Computed values

With r2SCAN+rVV10, we obtain for initially bare CoSi2(111), ending in a Si-Co-Si trilayer, after adsorbing 8.2 H per nm² (lateral cell area of 1.10 nm²) (remark: from a provisional projection) a mean H-Co ICOHP (added H bonded to 1 Co and 1 Si) of -1.68 eV, a mean H-Co bond order ICOBI (added H bonded to 1 Co and 1 Si) of 0.24, a mean H-Si ICOHP (added H bonded to 1 Co and 1 Si) of -3.64 eV and a mean H-Si bond order ICOBI (added H bonded to 1 Co and 1 Si) of 0.47.